Simulation summary

Compound & Symmetry & Case & Method & Remark & Seebeck coefficient at 300 K (doping 1e+18 per cm³) [μV/K] & Seebeck coefficient at 300 K (doping 1e+19 per cm³) [μV/K] & Seebeck coefficient at 300 K (doping 1e+20 per cm³) [μV/K] & Seebeck coefficient at 300 K (doping 1e+21 per cm³) [μV/K] \\
\hline
cubic BaF$_2$ & #225 & mobile holes (h⁺) & HSE06 + spin-orbit coupling & The holes are so heavy that they may hop rather than move in bands, which the calculation assumes & 884 & 685 & 487 & 288 \\
Ba2 Bi2 O2 Se3 & #12 & mobile holes (h⁺) & r²SCAN + spin-orbit coupling & The undoped crystal's own electrons and holes change the coefficient by 10 μV/K or more up to 10¹⁸ per cm³ at 900 K, and the second set's often at heavier doping and lower temperature too. Those values hang on the gap, and on giving electrons and holes the same relaxation time. r2SCAN usually makes a gap too narrow. HSE06 gives these bands a gap of 1.42 eV & 480 & 290 & 138 & 45 \\
Hf1 O6 Sb1 Y1 & #163 & electrons in the conduction band & HSE06 + spin-orbit coupling & - & -423 & -231 & -82 & -72 \\
Cu1 In1 S5 Zn3 & #1 & mobile holes (h⁺) & r²SCAN + spin-orbit coupling & The undoped crystal's own electrons and holes change the coefficient by 10 μV/K or more up to 10¹⁸ per cm³ at 900 K, and the second set's often at heavier doping and lower temperature too. Those values hang on the gap, and on giving electrons and holes the same relaxation time. r2SCAN usually makes a gap too narrow. HSE06 gives these bands a gap of 2.18 eV & 581 & 385 & 206 & 81 \\
Cr1 O3 & #40 & mobile holes (h⁺) & r²SCAN + spin-orbit coupling & - & 740 & 541 & 343 & 150 \\
Hf1 N2 O1 Zr1 & #107 & electrons in the conduction band & HSE06 + spin-orbit coupling & - & -496 & -299 & -112 & -14 \\
C1 Cd1 N2 & #166 & electrons in the conduction band & r²SCAN + spin-orbit coupling & - & -496 & -307 & -162 & -54 \\
TmAgSi & P-62m & holes & r²SCAN + spin-orbit coupling & The undoped crystal's own electrons and holes change the coefficient by 10 μV/K or more up to 10²¹ per cm³ at 300 K, up to 10²¹ at 600 K and up to 10²¹ at 900 K, and the second set's often at heavier doping and lower temperature too. Those values, of which some even have their sign reversed, hang on the overlap, and on giving electrons and holes the same relaxation time. r2SCAN can close a real gap. In the DFT code and without spin-orbit coupling, HSE06 gives these bands no gap & -15 & -15 & -13 & 30 \\